DFT results

We ran r2SCAN+rVV10 on Be2SiSe4 (space group I-4) and found that its net magnetic moment is 0.00 μB per atom.

We ran DFT-PBEsol on GeHfPt (space group Pnma, #62) and found that its net magnetic moment is 0.00 μB per atom.

When GaHfN2 (space group P63/mmc, #194) is calculated with DFT-r2SCAN, the net magnetic moment is 0.00 μB per atom.

When BaGa5Si3 (space group P4mm, #99) is calculated with DFT-r2SCAN, the net magnetic moment is 0.00 μB per atom.

When AlNbO3 (space group P321, #150) is calculated with DFT-r2SCAN, the net magnetic moment is 0.00 μB per atom.

We ran DFT-r2SCAN on rubidium ruthenate(VI) (space group Pnma, #62) and found that its net magnetic moment is 0.00 μB per atom.

When Zn2Ru2O5 (space group Pmn21) is calculated with DFT-r2SCAN, the net magnetic moment is 0.01 μB per atom.

We ran DFT-r2SCAN on GeIn2 (space group P-4m2, #115) and found that its net magnetic moment is 0.00 μB per atom.

When CK4O3S2 (space group Amm2, #38) is calculated with DFT-r2SCAN, the net magnetic moment is 0.00 μB per atom.

When MnO3Zr (space group R3c, #161) is calculated with r2SCAN+U, the net magnetic moment is 0.00 μB per atom.

We ran DFT-r2SCAN on Ru4Sb2Ti3 (space group R3m, #160) and found that its net magnetic moment is 0.00 μB per atom.

We ran DFT-r2SCAN on Th3SeS2 (space group P-3m1) and found that its net magnetic moment is 0.00 μB per atom.

When F6RaSn (space group F-43m, #216) is calculated with DFT-r2SCAN, the net magnetic moment is 0.00 μB per atom.

When GaNO4Sn (space group Pc, #7) is calculated with r2SCAN+rVV10, the net magnetic moment is 0.00 μB per atom.

We ran DFT-r2SCAN on PtSn3Ta2 (space group Cmcm, #63) and found that its net magnetic moment is 0.00 μB per atom.

We ran DFT-r2SCAN on Al4Fe5Gd (space group Pmmm, #47) and found that its net magnetic moment is 0.44 μB per atom.

When In6Nb3Si (space group P4bm, #100) is calculated with DFT-r2SCAN (remark: the magnetic order is undecided), the net magnetic moment is 0.03 μB per atom.

We ran r2SCAN+U on LuNiO2 (space group P21/m, #11) (remark: the magnetic order is undecided) and found that its net magnetic moment is 0.25 μB per atom.

We ran r2SCAN+U on Ti2GeO3 (space group P4/mmm) (remark: the magnetic order is undecided) and found that its net magnetic moment is 0.00 μB per atom.

We ran DFT-r2SCAN on K2Ba3Nb2Re2O13 (space group I4/mmm) and found that its net magnetic moment is 0.00 μB per atom.

When ordered Hg0.5Cd0.5Ge0.5Si0.5P2 (space group I-4, #82) is calculated with r2SCAN+rVV10, the net magnetic moment is 0.00 μB per atom.

We ran r2SCAN+U on Fe21Al8O40 (space group P1) and found that its net magnetic moment is 0.58 μB per atom.

We ran DFT-r2SCAN on As2GeSr5 (space group Pnma, #62) and found that its net magnetic moment is 0.00 μB per atom.

We ran r2SCAN+rVV10 on As4Co3Sn3 (space group Fm-3m, #225) and found that its net magnetic moment is 0.00 μB per atom.